r2SCAN+rVV10 gives an O vacancy near the interface of SiO<sub>2</sub> on Si<sub>0.5</sub>Ge<sub>0.5</sub>(001) at the in-plane lattice constant of Si (0.9 Å into the Si0.5Ge0.5 from interface 1, total charge 0, reaction: Si-Si + HCl → Si-Cl + H-Si) (remark: one path at one site in one model; not checked against measurements) an energy of the initial state relative to the neutral site alone and HCl in the gas of 0.29 eV, an energy of the transition state relative to the neutral site alone and HCl in the gas of 0.80 eV and an energy of the final state relative to the neutral site alone and HCl in the gas of -1.01 eV.